Y$_{2}$Re$_{4}$SiGeC$_{2}$ (space group Amm2, No. 38), -3.6% (001) biaxial strain, out-of-plane dimension fixed
functional: MACE-MPA-0 (machine-learned potential)
strain energy: 57.19 meV per atom
direction-averaged in-plane stress σ$_{ip}$ (positive for tension): -17.76 GPa

InGaN2 (space group P3m1), -4.5% uniaxial strain along [1-100]
functional: GFN1-xTB (tight binding)
strain energy: 10.19 meV per atom
uniaxial stress (tension positive): -4.814 GPa

Pb$_{2}$HgSn$_{2}$Te$_{5}$ (space group P4mm, No. 99), -1% equibiaxial strain in (001)
functional: PET-OMAD-S (machine-learned potential)
strain energy: 1.892 meV per atom
direction-averaged in-plane stress σ$_{ip}$ (positive for tension): -0.965 GPa

Cd$_{7}$SSe$_{2}$Te$_{4}$ (space group Cm, No. 8), +1.6% equibiaxial strain in (001)
functional: SevenNet-0 (machine-learned potential)
strain energy: 1.628 meV per atom
direction-averaged in-plane stress σ$_{ip}$ (positive for tension): 0.501 GPa

NiAs-type PtSn (space group P6$_{3}$/mmc, No. 194), [11$\bar{2}$0] axis strained uniaxially by -2%
functional: WC
remark: doubtful: it includes the strain energy of another functional's geometry
strain energy: -0.580 meV per atom

Nb$_{2}$Mo$_{3}$ (space group C2/m, No. 12), +2% strain along [100], no Poisson relaxation
functional: MACE-MPA-0 (machine-learned potential)
strain energy: 6.678 meV per atom
uniaxial stress (tension positive): 6.200 GPa

TaNbMo$_{2}$S$_{8}$ (space group Imm2, No. 44), +1% equibiaxial strain in (010)
functional: PBE+D3(BJ)
strain energy: 2.635 meV per atom
direction-averaged in-plane stress σ$_{ip}$ (positive for tension): 2.562 GPa

Ni$_{3}$Al$_{4}$ (space group C2/m, No. 12), [010] axis strained uniaxially by +0.5%
functional: MEAM (force field)
remark: doubtful: it relaxed to a cell whose proportions differ from the given one's by over 8%
strain energy: 0.131 meV per atom
uniaxial stress (tension positive): 0.603 GPa

Si$_{2}$GeSn (space group P$\bar{4}$m2, No. 115), +2.4% equibiaxial strain in (001)
functional: LDA
strain energy: 9.723 meV per atom
direction-averaged in-plane stress σ$_{ip}$ (positive for tension): 2.700 GPa

SiGe (space group R-3m), -0.75% biaxial strain in the (0001) plane
functional: PBEsol
strain energy: 1.523 meV per atom
direction-averaged in-plane stress σ$_{ip}$ (positive for tension): -1.492 GPa

PdNi$_{2}$ZnSb$_{4}$ (space group P2/m, No. 10), +1.5% equibiaxial strain in (100)
functional: MACE-MPA-0 (machine-learned potential)
strain energy: 4.157 meV per atom
direction-averaged in-plane stress σ$_{ip}$ (positive for tension): 2.200 GPa

ScInGaAlO$_{6}$ (space group R3, No. 146), -1.5% equibiaxial strain in (0001)
functional: MACE-MPA-0 (machine-learned potential)
strain energy: 5.906 meV per atom
direction-averaged in-plane stress σ$_{ip}$ (positive for tension): -5.869 GPa